DFT results

Ge9Sn in R3m, neutral Ge vacancy (site 4 of 9), 30-atom cell, Sn-rich | DFT (PBE) (remark: doubtful: it includes the strain energy of another functional's geometry) | E_form 1.88 eV
rhombohedral MnCdSSe in R3m, neutral vacant S site, supercell size: 32 atoms, reference: pure elements | DFT (PBEsol) | E_form 2.58 eV